DFT results

Task: estimate the transition-state theory with Eckart tunneling on PBE0-D3(BJ)//ωB97X-D3(BJ) result for the gas-phase reaction HfCpCl3 + SiF(OH)(OSiH3)2 → Hf(OSiF(OSiH3)2)CpCl2 + HCl (second reactant: a molecular model of a silanol beside a fluoride; surface modeled: silica) (remark: not checked against measurements; overstated, as the saddle lies below the reactants).
Answer: base-10 logarithm of the limiting high-pressure rate constant k∞ in cm³ molecule⁻¹ s⁻¹ at 100 °C -17.5, base-10 logarithm of the limiting high-pressure rate constant k∞ in cm³ molecule⁻¹ s⁻¹ at 200 °C -17.6, base-10 logarithm of the limiting high-pressure rate constant k∞ in cm³ molecule⁻¹ s⁻¹ at 300 °C -17.6 and base-10 logarithm of the limiting high-pressure rate constant k∞ in cm³ molecule⁻¹ s⁻¹ at 400 °C -17.6

Task: estimate the transition-state theory with Eckart tunneling on ωB97M-V//ωB97X-D3(BJ) result for the homogeneous gas-phase protolytic reaction between HfF₄ and HCOOH producing Hf(HCOO)F₃ and HF (remark: this method missed its lab check on rates; overstated, as the saddle lies below the reactants).
Answer: base-10 logarithm of the limiting high-pressure rate constant k∞ in cm³ molecule⁻¹ s⁻¹ at 100 °C -12.1, base-10 logarithm of the limiting high-pressure rate constant k∞ in cm³ molecule⁻¹ s⁻¹ at 200 °C -12.5, base-10 logarithm of the limiting high-pressure rate constant k∞ in cm³ molecule⁻¹ s⁻¹ at 300 °C -12.7 and base-10 logarithm of the limiting high-pressure rate constant k∞ in cm³ molecule⁻¹ s⁻¹ at 400 °C -12.9

Task: estimate the transition-state theory with Eckart tunneling on PBE0-D3(BJ)//ωB97X-D3(BJ) result for gas-phase ligand exchange between MoOCl₃ and SiH₃N(CH₃)₂ to form MoO(N(CH₃)₂)Cl₂ and SiH₃Cl (remark: not checked against measurements; overstated, as the saddle lies below the reactants).
Answer: base-10 logarithm of the limiting high-pressure rate constant k∞ in cm³ molecule⁻¹ s⁻¹ at 100 °C -12.6, base-10 logarithm of the limiting high-pressure rate constant k∞ in cm³ molecule⁻¹ s⁻¹ at 200 °C -13.3, base-10 logarithm of the limiting high-pressure rate constant k∞ in cm³ molecule⁻¹ s⁻¹ at 300 °C -13.8 and base-10 logarithm of the limiting high-pressure rate constant k∞ in cm³ molecule⁻¹ s⁻¹ at 400 °C -14.0

Task: estimate the transition-state theory with Eckart tunneling on PW6B95-D3(BJ)//ωB97X-D3(BJ) result for the gas-phase reaction SiCl3(CH2CH2CH3) + Si(CH3)(OSiH3)3 → SiCl2(CH3)(CH2CH2CH3) + SiCl(OSiH3)3 (second reactant: a molecular model of a methyl; surface modeled: a low-k organosilicate) (remark: not checked against measurements).
Answer: base-10 logarithm of the limiting high-pressure rate constant k∞ in cm³ molecule⁻¹ s⁻¹ at 100 °C -53.5, base-10 logarithm of the limiting high-pressure rate constant k∞ in cm³ molecule⁻¹ s⁻¹ at 200 °C -45.9, base-10 logarithm of the limiting high-pressure rate constant k∞ in cm³ molecule⁻¹ s⁻¹ at 300 °C -40.8 and base-10 logarithm of the limiting high-pressure rate constant k∞ in cm³ molecule⁻¹ s⁻¹ at 400 °C -37.3

Task: estimate the transition-state theory with Eckart tunneling on PW6B95-D3(BJ)//ωB97X-D3(BJ) result for the gas-phase abstraction Ru(C6H6)(chd) + H → Ru(cyclo[CH2CHCHCHCHCH])(C6H6) + H2 (chd: 1,3-cyclohexadiene) (remark: not checked against measurements).
Answer: base-10 logarithm of the limiting high-pressure rate constant k∞ in cm³ molecule⁻¹ s⁻¹ at 100 °C -12.0, base-10 logarithm of the limiting high-pressure rate constant k∞ in cm³ molecule⁻¹ s⁻¹ at 200 °C -11.8, base-10 logarithm of the limiting high-pressure rate constant k∞ in cm³ molecule⁻¹ s⁻¹ at 300 °C -11.7 and base-10 logarithm of the limiting high-pressure rate constant k∞ in cm³ molecule⁻¹ s⁻¹ at 400 °C -11.5

Task: estimate the transition-state theory with Eckart tunneling on PW6B95-D3(BJ)//ωB97X-D3(BJ) result for TiCl₄ + SiHCl₃ → Ti(SiCl₃)Cl₃ + HCl (silylation, gas phase) (remark: not checked against measurements).
Answer: base-10 logarithm of the limiting high-pressure rate constant k∞ in cm³ molecule⁻¹ s⁻¹ at 100 °C -41.0, base-10 logarithm of the limiting high-pressure rate constant k∞ in cm³ molecule⁻¹ s⁻¹ at 200 °C -35.3, base-10 logarithm of the limiting high-pressure rate constant k∞ in cm³ molecule⁻¹ s⁻¹ at 300 °C -31.5 and base-10 logarithm of the limiting high-pressure rate constant k∞ in cm³ molecule⁻¹ s⁻¹ at 400 °C -28.9

Task: estimate the transition-state theory with Eckart tunneling on PW6B95-D3(BJ)//ωB97X-D3(BJ) result for the gas-phase protolysis Co(tmeda)Cl2 + HI → Co(tmeda)ClI + HCl (tmeda: tetramethylethylenediamine) (remark: the same calculation in ωB97M-V missed its lab check on rates).
Answer: base-10 logarithm of the limiting high-pressure rate constant k∞ in cm³ molecule⁻¹ s⁻¹ at 100 °C -13.7, base-10 logarithm of the limiting high-pressure rate constant k∞ in cm³ molecule⁻¹ s⁻¹ at 200 °C -13.8, base-10 logarithm of the limiting high-pressure rate constant k∞ in cm³ molecule⁻¹ s⁻¹ at 300 °C -13.8 and base-10 logarithm of the limiting high-pressure rate constant k∞ in cm³ molecule⁻¹ s⁻¹ at 400 °C -13.7

Task: estimate the transition-state theory with Eckart tunneling on CCSD(T)//ωB97X-D3(BJ) result for the gas-phase ligand exchange SiCl(CH3)3 + AlH3 → SiHCl(CH3)2 + AlH2(CH3) (remark: not checked against measurements).
Answer: base-10 logarithm of the limiting high-pressure rate constant k∞ in cm³ molecule⁻¹ s⁻¹ at 100 °C -28.0, base-10 logarithm of the limiting high-pressure rate constant k∞ in cm³ molecule⁻¹ s⁻¹ at 200 °C -25.0, base-10 logarithm of the limiting high-pressure rate constant k∞ in cm³ molecule⁻¹ s⁻¹ at 300 °C -23.1 and base-10 logarithm of the limiting high-pressure rate constant k∞ in cm³ molecule⁻¹ s⁻¹ at 400 °C -21.7